| Compound | Case | Theory | Remark | Initial-state O 1s binding energy relative to the average for oxygen in the defect-free film [eV] | Initial-state ΔBE(O 1s) vs. the same atom without the defect [eV] |
|---|---|---|---|---|---|
| amorphous In-Ga-Zn oxide (In:Ga:Zn = 2:3:1) | O atom (neighbours Ga at 1.99 Å (which has 5 O), Ga at 2.04 Å (5 O), In at 2.13 Å (4 O), In at 2.20 Å (6 O); 2.48 Å from the defect) at interstitial H (charge -1; as H on metal; nearest metals Ga at 1.7 Å, In at 1.9 Å, Ga at 2.8 Å, Ga at 3.0 Å and Ga at 3.0 Å) | r2SCAN | not checked against measurements; a learned potential made the glass; usually not the lowest form at this charge; without the cell's charged background, about 0.2 eV higher per unit of positive charge; with the core hole its sign may differ | -0.04 | -0.50 |
| a-In–Ga–Zn–O with cation ratio In:Ga:Zn = 1:3:6 | O atom (bonded to 3 Zn; 3.06 Å from the defect) at an O vacancy (charge +2; the missing O was bonded to 1 In and 3 Zn; nearest metals Zn at 2.0 Å, Zn at 2.0 Å, In at 2.4 Å, Zn at 2.5 Å and Zn at 2.9 Å) | r2SCAN | not checked against measurements; a learned potential made the glass; without the cell's charged background, about 0.2 eV higher per unit of positive charge; with the core hole its sign may differ | -0.66 | -0.06 |
| a-In–Ga–Zn–O with cation ratio In:Ga:Zn = 1:1:2 | O atom (bonded to 2 Ga and 2 Zn; 3.60 Å from the defect) at an O vacancy holding one H (charge +1; as H on metal; the missing O was bonded to 1 In and 2 Zn; nearest metals Zn at 1.9 Å, Zn at 1.9 Å, In at 2.8 Å, Ga at 3.2 Å and Ga at 3.4 Å) | r2SCAN | not checked against measurements; a learned potential made the glass; without the cell's charged background, about 0.2 eV higher per unit of positive charge; with the core hole its sign may differ | 0.30 | -0.13 |
| amorphous In-Ga-Zn oxide (In:Ga:Zn = 2:1:2) | O atom (bonded to 2 Ga and 1 Zn; 2.15 Å from the defect) at an O vacancy holding two H (charge +2; as one H on metal and a hydroxyl; the missing O was bonded to 3 In and 1 Zn; nearest metals Zn at 1.9 Å, In at 2.1 Å, In at 2.2 Å, Ga at 3.7 Å and In at 3.8 Å) | r2SCAN | not checked against measurements; a learned potential made the glass; without the cell's charged background, about 0.2 eV higher per unit of positive charge; with the core hole its sign may differ | 0.34 | 0.48 |
| amorphous Ga-Zn oxide (Ga:Zn = 1:5) | O atom (bonded to 4 Zn; 3.86 Å from the defect) at an O vacancy holding one H (charge +1; as H on metal; the missing O was bonded to 5 Zn; nearest metals Zn at 2.1 Å, Zn at 2.1 Å, Zn at 2.4 Å, Zn at 2.4 Å and Zn at 2.8 Å) | r2SCAN | not checked against measurements; a learned potential made the glass; without the cell's charged background, about 0.2 eV higher per unit of positive charge; with the core hole its sign may differ | -0.76 | 0.07 |
| amorphous form of InGaZnO4 | O atom (bonded to 1 In, 1 Ga and 2 Zn; 3.50 Å from the defect) at an O vacancy with one H 4.0 Å away (charge -1; as H on metal; the missing O was bonded to 1 In, 1 Ga and 1 Zn; the metals nearest to the vacant site are Ga at 1.4 Å, In at 1.7 Å, Zn at 2.2 Å, Zn at 3.3 Å and In at 3.5 Å) | r2SCAN | not checked against measurements; a learned potential made the glass; metals trap two of the electrons, and in HSE06 such forms are almost never as stable as charge +1; without the cell's charged background, about 0.2 eV higher per unit of positive charge; with the core hole its sign may differ | -0.16 | -0.08 |
| amorphous In-Ga-Zn oxide (In:Ga:Zn = 1:4:1) | O atom (bonded to 1 In and 2 Ga; 3.19 Å from the defect) at interstitial H (charge -1; as a hydroxyl; nearest metals Ga at 2.5 Å, Ga at 2.5 Å, Ga at 2.7 Å, Ga at 2.9 Å and Zn at 2.9 Å) | r2SCAN | not checked against measurements; a learned potential made the glass; metals trap two of the electrons, and in HSE06 such forms are almost never as stable as charge +1; includes a lasting rearrangement of the glass; without the cell's charged background, about 0.2 eV higher per unit of positive charge; with the core hole its sign may differ | -0.04 | -0.41 |
| amorphous In-Ga-O with In:Ga = 3:1 | O atom (neighbours In at 2.07 Å (which has 6 O), In at 2.10 Å (4 O), In at 2.11 Å (5 O); 2.62 Å from the defect) at an O vacancy holding one H (charge -1; as H on metal; the missing O was bonded to 4 In; nearest metals In at 1.7 Å, In at 2.3 Å, In at 2.4 Å, In at 2.7 Å and In at 3.2 Å) | r2SCAN | not checked against measurements; a learned potential made the glass; it may ionize in a larger cell; metals trap two of the electrons, and in HSE06 such forms are almost never as stable as charge +1; without the cell's charged background, about 0.2 eV higher per unit of positive charge; with the core hole its sign may differ | -0.56 | -0.58 |